Simulation summary

LaMg₅Zn₂ [Immm] by DFT-r2SCAN -> real part of the dielectric function at 633 nm -15, absorptive part ε2 of the complex permittivity for 633 nm light 21
LiNiOF₂ [P2₁/c] by r2SCAN+U -> principal EFG component Vzz at the Li site -0.108 ×10²¹ V/m², electric field gradient asymmetry η at the lithium nucleus 0.87, absolute value of eQV_zz/h at the lithium nucleus 0.105 MHz, position of the highest-frequency peak in the lithium NQR spectrum 0.058 MHz, principal EFG component Vzz at the O site 29.7 ×10²¹ V/m², electric field gradient asymmetry η at the oxygen nucleus 0.25
hafnium tritelluride (HfTe₃) [Cmcm] by r2SCAN+rVV10 -> Im ε_inter at ħω = 0.5 eV 12, Im ε_inter at ħω = 0.75 eV 16, Im ε_inter at ħω = 1 eV 15, Im ε_inter at ħω = 1.25 eV 12, Im ε_inter at ħω = 1.5 eV 14, Im ε_inter at ħω = 2 eV 7.2
Li₂PaBr₆ [P3̄1c] by r2SCAN+rVV10 -> Li–Br nearest-neighbor distance 2.75 angstrom, Pa–Br nearest-neighbor distance 2.80 angstrom
ordered CdSnSb₀.₅As₁.₅ [C2] by DFT-HSE06 -> theoretical smallest direct gap 0.18 eV, theoretical band-gap energy (incl. SOC) 0.06 eV, theoretical lowest direct bandgap including spin-orbit interaction 0.06 eV
Cs₂Ce(AsO₄)₂ [I4₁/amd] by DFT-r2SCAN -> ΔE_hull 0.0 meV per atom, energy of cohesion 4.75 eV per atom, ρ_calc 4.65 g/cm^3
ZnSbBO₅ [C2/c], Mössbauer hyperfine parameters of 121Sb by DFT-r2SCAN -> Sb isomer shift relative to InSb 8.73 mm/s, Sb Mössbauer quadrupole coupling constant e²qQ 2.54 mm/s, principal EFG component Vzz at the Sb site -5.79 ×10²¹ V/m², electric field gradient asymmetry η at the antimony nucleus 0.88
Cr₂IrC [R3m] by DFT-r2SCAN -> largest spin magnetic moment in an atom-centered sphere 1.63 Bohr magnetons